DFT results

Calculations on surface-bound CO on silicon-terminated NiSi2(111) with rev-vdW-DF2 yield a shortest bond from adsorbate C to surface Si of 1.85 Å and a C-O bond length within the adsorbate of 1.15 Å. With rev-vdW-DF2, we obtain for CCHNC adsorbed on CoSi(100) exposing both Co and Si atoms a shortest bond from adsorbate C to surface Si of 1.83 Å, a shortest bond from adsorbate C to surface Co of 1.80 Å, a C-C bond length within the adsorbate of 1.41 Å, a C-H bond length within the adsorbate of 1.09 Å and a longest C-N bond length within the adsorbate of 1.40 Å. Calculations on CHCHCCCH adsorbed on Ni/Si-terminated NiSi(111) with rev-vdW-DF2 yield a shortest bond from adsorbate C to surface Si of 1.89 Å, a shortest bond from adsorbate C to surface Ni of 2.05 Å, a longest C-H bond length within the adsorbate of 1.10 Å and a longest C-C bond length within the adsorbate of 1.51 Å.